Calculated properties

Q: What does r²SCAN give for ordered Sc0.2Ga0.4Al0.4N (R3m)?
A: The volume is 11.6 Å³ per atom.

Task: estimate the r2SCAN+SOC result for In2Al3P2Sb3 (R3m) (at 0.5 GPa) (remark: doubtful: the gap is so narrow that the bands may be crossed or inverted).
Answer: calculated band gap 0.02 eV

Task: estimate the PET-OMAD-S (machine-learned potential) result for Cu2CdSiSTe2Se (Cm).
Answer: volume 23.6 Å³ per atom

Task: estimate the r²SCAN result for CoGaGe (F-43m) (remark: without LO-TO splitting).
Answer: highest zone-center phonon 226 cm⁻¹

Task: estimate the PET-MAD-S 1.6+D3(BJ) (machine-learned potential) result for ordered La2GeBr1.5Cl0.5 (Cm) (remark: without LO-TO splitting).
Answer: highest zone-center phonon 181 cm⁻¹

Task: estimate the r²SCAN result for RuGe2 (C2/m) (under uniaxial strain of +0.5% in the [100] direction).
Answer: longest distance from Ge to its first shell of neighbours 3.342 Å and mean transverse strain -0.124 %

Task: estimate the r2SCAN+D3(BJ) result for ordered Cd0.5Zn0.5S (P3m1) ((0001)-plane biaxial strain: +1%).
Answer: calculated band gap 1.89 eV

Task: estimate the PET-MAD-S 1.6+D3(BJ) (machine-learned potential) result for ordered Cd0.75Hg0.25S0.25Te0.75 (P3m1).
Answer: volume 32.1 Å³ per atom

Q: What does SevenNet-l3i5+D3(BJ) (machine-learned potential) give for AcCuSO6 (P312)?
A: The shear modulus (Hill average) is 42.40 GPa, the Young's modulus (Hill average) is 115.4 GPa, the elastic constant C11 is 215.8 GPa, the elastic constant C12 is 125.2 GPa, the elastic constant C13 is 91.71 GPa and the elastic constant C33 is 205.1 GPa.

Q: What does HSE06 give for Cu2NiI4 (I-42m)?
A: The magnetic moment is 0.00 μB per atom.

Q: What does SevenNet-0 (machine-learned potential) give for Na3Cd2Cl7 (I4/mmm) (remark: without LO-TO splitting)?
A: The highest zone-center phonon is 263 cm⁻¹.

Task: estimate the PBEsol result for Sr3La2O6 (I4/mmm) (remark: without LO-TO splitting).
Answer: highest zone-center phonon 589 cm⁻¹